Simulation summary

compound	system	method	remark	initial-state In 1s binding-energy shift (relative to its element's mean in the defect-free film) [eV]	initial-state In 1s binding-energy shift (relative to the same atom without the defect) [eV]
amorphous In-Ga oxide (In:Ga = 3:1)	In atom (bonded to 5 O; to 6 O without the defect; 2.55 Å from the defect) at an O vacancy holding one H (charge -1; as H on metal; the missing O was bonded to 3 In and 1 Ga; nearest metals In at 2.0 Å, Ga at 2.1 Å, In at 2.5 Å, In at 3.3 Å and In at 3.6 Å)	DFT-r2SCAN	not checked against measurements; a learned potential made the glass; it may ionize in a larger cell; metals trap two of the electrons, and in HSE06 such forms are almost never as stable as charge +1; includes a lasting rearrangement of the glass; without the cell's charged background, about 0.2 eV higher per unit of positive charge; with the core hole its sign may differ	0.25	-0.03
a-In-Zn-O (cation ratio In:Zn = 1:1)	In atom (bonded to 5 O; 3.06 Å from the defect) at an O vacancy holding one H (charge -1; as H on metal; the missing O was bonded to 2 In and 1 Zn; nearest metals In at 1.9 Å, Zn at 2.1 Å, In at 2.2 Å, In at 3.2 Å and Zn at 3.6 Å)	DFT-r2SCAN	not checked against measurements; a learned potential made the glass; the structure isn't a minimum in HSE06; it may ionize in a larger cell; metals trap two of the electrons, and in HSE06 such forms are almost never as stable as charge +1; without the cell's charged background, about 0.2 eV higher per unit of positive charge; with the core hole its sign may differ	-0.05	0.13
amorphous InGaZnO<sub>4</sub> quenched at 3 K/ps	In atom (bonded to 5 O; 3.95 Å from the defect) at an O vacancy holding two H (charge +2; as one H on metal and a hydroxyl; the missing O was bonded to 1 In, 1 Ga and 1 Zn; nearest metals In at 2.0 Å, Ga at 2.0 Å, Zn at 2.5 Å, Zn at 2.9 Å and Ga at 2.9 Å)	DFT-r2SCAN	not checked against measurements; a learned potential made the glass; without the cell's charged background, about 0.2 eV higher per unit of positive charge; with the core hole its sign may differ	0.01	-0.06
non-crystalline In<sub>2</sub>O<sub>3</sub>	In atom (bonded to 5 O and 1 H; to 6 O without the defect; 2.00 Å from the defect) at an O vacancy holding two H (charge +2; as one H on metal and a hydroxyl; the missing O was bonded to 4 In; nearest metals In at 1.9 Å, In at 2.2 Å, In at 2.3 Å, In at 2.5 Å and In at 3.7 Å)	DFT-r2SCAN	not checked against measurements; a learned potential made the glass; without the cell's charged background, about 0.2 eV higher per unit of positive charge; with the core hole its sign may differ	0.39	0.75
amorphous In-Ga-Zn oxide (In:Ga:Zn = 5:1:6)	In atom (bonded to 6 O; to 5 O without the defect; 3.76 Å from the defect) at an O vacancy holding one H (charge -1; as H on metal; the missing O was bonded to 1 In, 1 Ga and 2 Zn; nearest metals Zn at 2.0 Å, In at 2.1 Å, Zn at 2.3 Å, Ga at 2.4 Å and Zn at 2.9 Å)	DFT-r2SCAN	not checked against measurements; a learned potential made the glass; it may ionize in a larger cell; metals trap two of the electrons, and in HSE06 such forms are almost never as stable as charge +1; without the cell's charged background, about 0.2 eV higher per unit of positive charge; with the core hole its sign may differ	-0.16	0.00
non-crystalline In–Ga–Zn oxide with [In]:[Ga]:[Zn] = 2:1:1	In atom (bonded to 6 O; 3.80 Å from the defect) at interstitial H (charge +1; as a hydroxyl; nearest metals Zn at 2.5 Å, In at 2.7 Å, In at 2.8 Å, In at 3.2 Å and In at 3.2 Å)	DFT-r2SCAN	not checked against measurements; a learned potential made the glass; without the cell's charged background, about 0.2 eV higher per unit of positive charge; with the core hole its sign may differ	0.03	0.07
non-crystalline In–Ga–Zn oxide with [In]:[Ga]:[Zn] = 4:2:3	In atom (bonded to 5 O; 3.90 Å from the defect) at an O vacancy holding one H (charge +1; as H on metal; the missing O was bonded to 1 In, 1 Ga and 2 Zn; nearest metals Ga at 1.7 Å, Zn at 2.1 Å, In at 2.5 Å, Zn at 2.8 Å and Zn at 3.5 Å)	DFT-r2SCAN	not checked against measurements; a learned potential made the glass; without the cell's charged background, about 0.2 eV higher per unit of positive charge; with the core hole its sign may differ	0.28	0.10
non-crystalline In–Ga–Zn oxide with [In]:[Ga]:[Zn] = 2:1:3	In atom (bonded to 5 O and 1 H; to 6 O without the defect; 2.26 Å from the defect) at an O vacancy holding one H (charge +1; as H on metal; the missing O was bonded to 2 In and 1 Zn; nearest metals Zn at 1.8 Å, In at 2.0 Å, In at 2.3 Å, In at 3.3 Å and Zn at 3.5 Å)	DFT-r2SCAN	not checked against measurements; a learned potential made the glass; without the cell's charged background, about 0.2 eV higher per unit of positive charge; with the core hole its sign may differ	-0.26	0.68